Simulation summary

According to HISS, C2H6S2 (P2_12_12_1, No. 19) (+3% shear strain between [100] and [010]) has an electron effective mass of 1.41 m_e.

At the GGA-PBEsol level, Ga2 Li2 S6 Si1 (Cc, No. 9) shows an electron effective mass of 0.43 m_e.

At the TASK level, Hf1 S5 Se1 Sn2 (Cm, No. 8) shows an electron effective mass of 0.88 m_e.

According to vdW-DF-cx, BaSrMgS2I2 (Cmcm) has an electron effective mass of 0.41 m_e.

According to DFT-LDA, K1 Na1 P1 Rb1 (P6_3mc, No. 186) has an electron effective mass of 0.13 m_e.

According to HSE06+D3, C4H12P10S8 (P-1) (at 2 GPa) has an electron effective mass of 1.29 m_e.

At the HSE12 level, C2 F2 O4 Xe1 (C2/m, No. 12) shows an electron effective mass of 2.20 m_e.

At the r2SCAN meta-GGA level, Sr3V2O8 (R-3m) shows an electron effective mass of 2.21 m_e.

According to mTASK, As1 Bi1 K4 Na2 (P-6m2, No. 187) has an electron effective mass of 0.30 m_e.

According to MS2, Al4 As4 S1 Zn1 (R3m, No. 160) has an electron effective mass of 0.35 m_e.

At the r2SCAN+rVV10 level, Cl4 F2 Sn1 Tl2 (C2/m, No. 12) (-2% biaxial strain in the (001) plane) shows an electron effective mass of 0.76 m_e.

At the MVS level, Na2 Se4 Si1 Sr1 (I-42m, No. 121) shows an electron effective mass of 0.46 m_e.